r2SCAN+rVV10 on rescaled PBEsol geometries predicts that the ledge along [001] on the (110)-oriented surface of NiAl [Pm-3m] (stepped (210) surface, 6.1 Å terraces separated by unreconstructed monolayer-high steps, edge termination favored by PBEsol at the middle of the chemical potential range, least coordinated site Al with 8 neighbors, 0.5 Al atoms per period above the bulk-plus-terrace count) (remark: this method missed its lab check) has a step energy per repeat unit at the midpoint of the pure-element chemical potential limits of 330 meV, a step formation energy β per unit length (chemical potentials halfway between the elemental limits) of 115.6 meV/Å, a formation energy per step period at the chemical potential of elemental nickel of 675 meV and a formation energy per step period at the chemical potential of elemental aluminum of -14 meV.